Simulation summary

Calculations on monoclinic KFe2O3 (C2/m, monoclinic) with r2SCAN yield a net moment of 0.17 μB per atom.